methylated amorphous SiO2 with 2.8 × 10¹⁴ Si-CH3/cm² and 1.4 × 10¹⁴ OH/cm² (SiOCH model), reaction [C5H9N2]* + RuO4 → [C5H9N2]O2RuO2* at a full inhibitor layer of 1,3-dimethylimidazol-2-ylidene (bound by IMe + H* → C5H9N2*; 0.7 per nm²), 1.45 nm² surface unit cell, gas-phase pressure of 10 Pa by transition-state theory on optB88-vdW//r2SCAN+rVV10 (remark: not checked against measurements; an unconfirmed saddle; one patch of a glass that a learned potential made; the slab may have a lower form; with estimated vibrations) => Arrhenius activation energy of the reaction from the adsorbed state at 250 °C 0.69 eV, common logarithm of the forward reaction rate coefficient (per second, from the adsorbed state) at 250 °C 5.3, log10 of the forward rate per site in s⁻¹ at 250 °C, ignoring the reverse reaction -1.9